Simulation summary

[r2SCAN meta-GGA] Pd5Ag2Bi (I4/mmm, No. 139), (116) surface plane: surface energy σ = 1.2 J m⁻²
[r2SCAN+rVV10] Pt2CdSb (Fm-3m), (100) surface: surface energy σ = 0.9 J m⁻²
[r2SCAN meta-GGA] Ag2Zn(CO3)2 (R-3), (10-11) surface: surface energy σ = 0.5 J m⁻²
[r2SCAN meta-GGA] ZrBe8Sn7As12P4 (P1, No. 1), (1-10) surface plane (remark: may be polar): surface energy σ = 0.9 J m⁻²
[r2SCAN meta-GGA] Nb4CuSi (P4/mcc, No. 124), (110) surface plane: surface energy σ = 2.6 J m⁻²
[r2SCAN meta-GGA] FeTa2O6 (iron(II) tantalate) (P4_2/mnm, No. 136), (100) surface plane: surface energy σ = 1.1 J m⁻²
[r2SCAN+rVV10] Sc9Al3O2 (P-3m1, No. 164), (02-21) surface plane: surface energy σ = 1.5 J m⁻²
[r2SCAN meta-GGA] Mn6AlSi (P4/mmm), (100) surface: surface energy σ = 2.0 J m⁻²
[r2SCAN meta-GGA] SmPd2Al3 (P6/mmm, No. 191), (30-31) surface plane: surface energy σ = 1.6 J m⁻²
[r2SCAN meta-GGA] Fe3Co3Ge2 (Pmmm, No. 47), (112) surface plane: surface energy σ = 1.8 J m⁻²
[r2SCAN meta-GGA] Gd2CuO4 (gadolinium cuprate) (I4/mmm, No. 139), (102) surface plane (remark: may be polar): surface energy σ = 1.2 J m⁻²
[r2SCAN meta-GGA] PrCuS2 (P2_1/c, No. 14), (011) surface plane: surface energy σ = 0.6 J m⁻²
[r2SCAN meta-GGA] Ca2Mn3O8 (C2/m, No. 12), (110) surface plane: surface energy σ = 1.2 J m⁻²
[r2SCAN meta-GGA] SrLa4Si3O13 (P-3, No. 147), (0001) surface plane: surface energy σ = 0.8 J m⁻²
[r2SCAN meta-GGA] ZnTeO4 (P2/c, No. 13), (010) surface plane: surface energy σ = 0.7 J m⁻²
[r2SCAN meta-GGA] Hf2GaSb3 (P-4m2, No. 115), (112) surface plane: surface energy σ = 1.1 J m⁻²